Calculated properties

ZrSiO4 glass, one Kr atom, at one cell's bottleneck, in a ring of 5 Zr, 4 Si and 9 O atoms, centred 1.84 Å from the nearest atom of the undisturbed glass, closest contact Kr to O 2.63 Å, at the transition state; r2SCAN+rVV10 (remark: a learned potential made the glass; bonds of the glass change); highest harmonic eigenfrequency of the guest with the glass immobilised 200 cm^-1; 2nd highest harmonic vibrational wavenumber of the guest in the rigid glass 100 cm^-1
Y at the Σ5 (001) twist GB in bcc Mo, one impurity atom per 0.99 nm²; r2SCAN (remark: only its sign was checked against measurements); ΔW_sep per solute atom (Rice-Wang), solute at the most stable site of either fracture surface, negative for embrittlement -2.37 eV; change in ideal work of separation per area, solute in its most stable free-surface site on either side -0.38 J m⁻²
shorted wurtzite-Al0.67Sc0.33N (0001) capacitor with W(110) as the lower and Al(111) as the upper electrode, 8 cation planes thick, ordered alloy with zigzag chains of the rarer cation, bcc W and fcc Al strained to fit the film, abrupt single-domain model, at the bottom electrode; r2SCAN+rVV10 (remark: this method missed its lab check; an electrode reconstructed; includes any change in the interface's bonding); ΔΦ_B for electrons (P away from electrode − P toward electrode) -0.58 eV; effective screening length of the electrodes -0.024 Å
monolayer α-In2Se3-type Al2Se2Te whose planes run Se, Al, Te, Al, Se from the bottom, in a form that is polar, but stacked as AbBaC, on its own relaxed lattice; r2SCAN+rVV10 (remark: not checked against measurements; the gap closes away from the polar form, so it's sensitive to the k-mesh); energy relative to the polar phase -14.95 meV per 5-atom cell
wurtzite GaN (P63mc), phosphorus–beryllium defect pair (PN–BeGa), charge 0, spin 1/2, about Cs symmetry, nucleus: P with 3 Ga at 2.24 to 2.25 Å and 1 Be at 2.25 Å, part of the defect and with the most spin; DD-PBE0 on HSE06 geometries; atomic spin population (Voronoi partitioning) 0.459 electrons
tetragonal SrTiO3, osmium dopant on a titanium site (OsTi), charge -1, spin 1/2, about C4h symmetry, nucleus: O with 2 Ti at 1.92 to 1.99 Å and 2 Sr at 2.66 to 2.71 Å, 4.4 Å from the atom with the most spin, mean of 8 alike; HSE06 (remark: some of the distortion may be the host's own); isotropic part of the ¹⁷O hyperfine tensor -0.30 MHz; anisotropic part b of the ¹⁷O hyperfine interaction (A∥ = a_iso + 2b) -0.19 MHz; ¹⁷O NQCC -1.14 MHz; EFG asymmetry (V_xx − V_yy)/V_zz 0.11; atomic spin population (Voronoi partitioning) 0.000 electrons; l = 1 component of the spin population in the atom's PAW sphere 0.001 electrons
amorphous indium gallium oxide with an atomic In:Ga ratio of 1:5, O atom (neighbours Ga at 1.95 Å (which has 5 O), Ga at 2.01 Å (6 O), In at 2.07 Å (5 O), Ga at 2.26 Å (4 O); 2.57 Å from the defect) at interstitial H (charge -1; as H on metal; nearest metals Ga at 1.6 Å, In at 2.1 Å, Ga at 3.0 Å, Ga at 3.0 Å and Ga at 3.3 Å); r2SCAN ΔSCF (remark: not checked against measurements; a learned potential made the glass; usually not the lowest form at this charge; without the cell's charged background, about 0.2 eV higher per unit of positive charge); ΔBE(O 1s) relative to the O mean in the defect-free film -0.88 eV
rhombohedral BaTiO3, niobium dopant on a barium site (NbBa); DD-RSH-CAM; zero-phonon line for hole capture in charge state +2 3.02 eV; relaxation energy for hole capture in charge state +2 1.23 eV; avg. phonon energy (h⁺ capture at q = +2) 61 meV; classical hole capture barrier (q = +2) 0.66 eV; peak emission energy E_em for hole capture at charge +2 (if radiative) 1.79 eV; FWHM at 300 K of the luminescence from hole capture by a centre of charge +2 0.71 eV
4H-SiC(11-20) with 18.6 F per nm² adsorbed onto the initially bare surface, removal of one surface atom as CF4(g), surface unit cell of 1.07 nm²; HSE06//r2SCAN+rVV10 (remark: not checked against measurements; a rebuilt layer, which a real surface needn't reach; an upper bound); minimum removal energy over the sites sampled, any ligands coming from the surface 5.84 eV
w-AlN, zirconium–boron defect pair (ZrAl–BAl), charge +1, C1 symmetry, further mode above the host's phonon bands: the only one calculated, largest on an N with 4 Al as neighbours; r2SCAN (remark: the structure may be metastable in r2SCAN; the defect has a further local mode, which wasn't calculated); harmonic vibrational wavenumber 944 cm^-1
rearranged form of fluorinated monoclinic HfO2(-111), with F, then modified (O replaced by 2 F: 0.8 per nm²), recoil ejection of HfF3 from the surface, HfF3 with 3 Hf-F bonds to the surface given a translational kick straight out along the normal, its Hf starting 1.07 Å under the highest atom, in a 1.31 nm² cell at 0 K; r2SCAN+rVV10 on r2SCAN geometries (remark: not checked against measurements); unrelaxed removal energy of neutral HfF3 (all atoms fixed) 9.38 eV
TaN (P-62m), indium dopant on a tantalum site (InTa), most stable of the symmetry-inequivalent sites, chemical-potential limits from the pure elements or the onset of spontaneous vacancies, other compounds neglected; optB86b-vdW on r2SCAN geometries (remark: not checked against measurements; may not be converged with the cell's size); heat of solution of bulk indium at the Ta-rich limit 4.00 eV; heat of solution of bulk indium at the N-rich limit 1.32 eV
amorphous Al2O3 on amorphous In3GaZn2O8, O vacancy with added F (charge +1; 5.1 Å into the amorphous Al2O3 from the interface; nearest its centre are F at 0.0 Å, Al at 1.8 Å and Al at 2.0 Å) in a stack; PBEsol on HSE06 geometries (remark: atoms' shifts narrowly missed their lab check; one small model of the interface); initial-state ΔBE(O 1s) due to the defect (single atom, higher ΔBE of 2 site types 2.6 Å from defect center) 0.32 eV; defect-induced O 1s XPS binding energy shift in the initial-state approximation for an atom located 2.7 Å from the center of the defect, ranked 3rd of the 3 types there in descending order of value 0.49 eV; initial-state ΔBE(O 1s) due to the defect (single atom, 2nd highest ΔBE of 3 site types 2.7 Å from defect center) 0.55 eV; initial-state contribution to the defect-induced O 1s binding-energy shift ΔE_B of an individual atom 2.7 Å from the defect center (algebraically largest of 3 distinct shifts at that distance) 0.83 eV; defect-induced initial-state O 1s CLS of a single atom at 2.8 Å from the centre of the defect 0.33 eV; defect-induced initial-state O 1s CLS of a single atom at 2.9 Å from the centre of the defect 0.18 eV
cubic Y2O3 (Ia-3), Hf on Y's site next to Hf on Y's site, charge 0, on the Y site with 6 O at 2.25 to 2.33 Å, atom: Hf with 5 O at 2.06 to 2.34 Å, part of the defect; HSE06 ΔSCF on r2SCAN geometries (remark: such values missed their lab check, which had only other elements; the frozen core may make Hf's shifts 10 to 20% too large); Hf 4f core-level binding energy shift relative to substitutional Hf on the Y site in charge state +1 -1.66 eV
amorphous In-Ga oxide (In:Ga = 2:1), O atom (bonded to 1 In and 2 Ga; 3.32 Å from the defect) at interstitial H (charge -1; as H on metal; nearest metals Ga at 1.6 Å, In at 2.5 Å, In at 2.8 Å, In at 3.0 Å and Ga at 3.2 Å); r2SCAN (remark: not checked against measurements; a learned potential made the glass; usually not the lowest form at this charge; without the cell's charged background, about 0.2 eV higher per unit of positive charge; with the core hole its sign may differ); initial-state O 1s core-level shift (CLS) from the mean O binding energy in the defect-free film 0.14 eV; O 1s binding energy shift without final-state effects, relative to the same atom in the absence of the defect 0.06 eV
OH/H-terminated Si(100)-(2×1) (one of each per dimer, all OH on the same side of the dimer row), S atom (in COS; bonded to C) of reacted COS (inserted into a surface Si-Si bond), surface coverage 0.85 nm⁻²; HSE06 ΔSCF on r2SCAN+rVV10 geometries (remark: its lab check passed, but had no case like this; the surface is metastable, as it has a lower form; other products may be lower; less sure, as electrons probably drifted into a level that the hole pulls down); S 2p3/2 core-level binding energy (CLBE, from the surface's pre-adsorption vacuum level, aligned to one measured peak) 166.24 eV
Zn_Al near the a-Al2O3/a-InGa3Zn2O8 interface, 1.3 Å into the amorphous Al2O3 from interface 2, at a site bonded to 4 O, Fermi level at the VBM of amorphous InGa3Zn2O8, against hcp Zn and fcc Al; r2SCAN (remark: one site in one model; a charge may be bound only by the small cell; not checked against measurements); formation energy (q = 0) 5.96 eV
tantalum substituting for silicon at the (211) twin boundary in C11b MoSi2, one impurity atom per 0.85 nm²; RPBE (remark: not checked against measurements); energy of the solute at its most stable segregation site minus that on a substitutional site in bulk MoSi2 -2.53 eV
amorphous gallium zinc oxide with an atomic Ga:Zn ratio of 1:2, Zn atom (bonded to 5 O; to 4 O without the defect; 2.69 Å from the defect) at interstitial H (charge -1; as a hydroxyl; nearest metals Zn at 2.3 Å, Zn at 2.4 Å, Zn at 2.6 Å, Zn at 2.7 Å and Ga at 3.0 Å); HSE06 on r2SCAN geometries (remark: such values missed their lab check; a learned potential made the glass; metals trap two of the electrons, and in HSE06 such forms are almost never as stable as charge +1; includes a lasting rearrangement of the glass); nuclear quadrupole coupling constant C_Q of ⁶⁷Zn 9.1 MHz
zinc-blende GaAs, vacancy–gallium defect pair (VAs–GaAs), charge 0, spin 1/2, about C1 symmetry, nucleus: As with 4 Ga at 2.45 to 2.47 Å, 4.21 Å from the atom with the most spin; PBEsol on HSE06 geometries; atomic spin population (Voronoi partitioning) 0.022 electrons
non-crystalline In–Ga–Zn oxide with [In]:[Ga]:[Zn] = 2:1:3, O atom (bonded to 4 Zn; 3.21 Å from the defect) at an O vacancy holding one H (charge -1; as H on metal; the missing O was bonded to 3 In and 1 Zn; nearest metals In at 2.0 Å, In at 2.1 Å, Zn at 2.4 Å, Zn at 3.2 Å and Zn at 3.2 Å); r2SCAN (remark: not checked against measurements; a learned potential made the glass; it may ionize in a larger cell; metals trap two of the electrons, and in HSE06 such forms are almost never as stable as charge +1; includes a lasting rearrangement of the glass; without the cell's charged background, about 0.2 eV higher per unit of positive charge; with the core hole its sign may differ); initial-state O 1s core-level shift (CLS) from the mean O binding energy in the defect-free film 0.01 eV; O 1s binding energy shift without final-state effects, relative to the same atom in the absence of the defect 0.06 eV
reaction Ru(acac)2(CO)2(g) + Al(CH3CH(CH2)CH3)3(g) → RuAl(s) + 9/2 CH3C(CH2)CH3(g) + 6 CO(g) + 5/2 H2(g), acac: acetylacetonate; CCSD(T) with measured sublimation enthalpies and rev-vdW-DF2's formation energy of the solid; ΔH(298 K) of reaction 4.65 eV
gaseous SbH2(tBu), name: (tert-butyl)dihydridoantimony; binary-encounter-Bethe (BEB) theory on G0W0 levels//ωB97X-D3(BJ) (remark: this method missed its lab check); maximum total EI cross section 17.6 Å²
Pca2_1 Hf0.5Zr0.5O2:Sr with 3.12% Sr on the cation sublattice and 1.56% compensating plus 3.12% uncompensated V_O on the O sublattice, fully relaxed, single Zr16Hf15SrO61 SQS; HSE06 (remark: not checked against measurements); tr(ε^S)/3 (static, relative) 24.1; direction-averaged optical permittivity 4.84; static dielectric constant along the long a axis at fixed strain 21.7; ε_22^S (static) 25.0; clamped static relative permittivity along the polar axis c 25.6
amorphous SiO2 with one OH group per six Si atoms (Si36O75H6 model), one Cl2 molecule, at one cell's bottleneck, in a ring of 8 Si and 8 O atoms, centred 0.69 Å from the nearest atom of the undisturbed glass, closest contact Cl to H 2.17 Å; transition-state theory on r2SCAN+rVV10 (remark: not checked against measurements; the glass is a bond-switching model; may hold only below about 10^3 Pa; a lower path may be missing; uncertain by an order of magnitude or more; a real film may be far more permeable); log10 permeability coefficient (mol m⁻¹ s⁻¹ Pa⁻¹) for that cell at 25 °C, dilute gas -54.3
an O vacancy in amorphous In-Sn oxide (In:Sn = 1:1), mean over 3 sites with 1 In + 3 Sn around the O site; HSE06 (remark: a learned potential made the glass; not checked against measurements); minimum activation energy for a single vacancy jump, charge state +2 0.74 eV
amorphous In-Ga oxide (In:Ga = 1:2), O atom (bonded to 1 In and 2 Ga at 1.82 to 2.07 Å), defect-free, quenched sample 6; r2SCAN (remark: such values missed their lab check; a learned potential made the glass); oxygen-17 quadrupolar coupling C_Q 5.07 MHz; electric-field-gradient (EFG) asymmetry η 0.51
clean β-Ga2O3(010) slab, ordered monolayer of the phosphonic acid C4H11O3P (R-PO(OH)2 → RPO3H* + H*, R = butyl, H* on a surface anion), 2.91 molecules/nm², 2 per cell; optB88-vdW on rev-vdW-DF2 geometries (remark: not checked against measurements; the uncoated surface has a lower, rebuilt form; protons moved, so the layer isn't quite the equation's product; includes a rearrangement of the surface); average reaction energy per adsorbate (uncoated surface and gas as reference, negative = favourable) -4.28 eV
bimolecular gas-phase addition step HBr + OsO4 → OsO3(OH)Br; transition-state theory with Eckart tunneling on r2SCAN-D4//ωB97X-D3(BJ) (remark: not checked against measurements; may be far slower at low pressure); log10(k_∞/cm³ molecule⁻¹ s⁻¹) at 100 °C -21.2; log10(k_∞/cm³ molecule⁻¹ s⁻¹) at 200 °C -19.4; log10(k_∞/cm³ molecule⁻¹ s⁻¹) at 300 °C -18.2; log10(k_∞/cm³ molecule⁻¹ s⁻¹) at 400 °C -17.3
the aqueous cleavage of the Si-O bond of Si(NH2)2(OH)-OSiH3 (a cluster model of silicon oxynitride) by HF2⁻ with NH4⁺, 3 further explicit waters, etchant at 1 mol/L, its parts already together, associative path; PBE0-D3(BJ)/SMD//B3LYP-D4 (remark: this method missed its lab check; the change with temperature is unreliable; probably overstates the barrier, as another protonated group would leave first); per-bond log10 TST rate (rate in s⁻¹) for 1 M preassociated etchant at T = 80 °C 0.7
substitution of H2O in [Ru(H2O)6]²⁺ by I⁻ to give [RuI(H2O)5]⁺ in water; DLPNO-CCSD(T)/CBS//B3LYP-D4 plus ωB97M-V/SMD solvation with no outer waters (remark: the same calculation in ωB97M-V/SMD missed its lab check; the method's mean absolute error on like measurements is 9.5 log units); log10 of the stability constant at 25 °C 7.9
Si dangling bond (backed by three N) with the Si replaced by As, near the interface of Si3N4 on the polar faces of GaN, N-face (000-1) GaN/a-Si3N4 interface 2, 5.1 Å into the Si3N4; HISS (remark: one site in one model; the same calculation in HSE06 missed its lab check); Fermi level position above the GaN VBM where the stable charge state changes between 0 and -1 3.27 eV; Fermi level position above the GaN VBM where the stable charge state changes between -1 and -2 3.85 eV